First-principles data

[HSE] 3C-SiC, B_i diffusion, +3 charge state: E_mig for 3D diffusion = 3.08 eV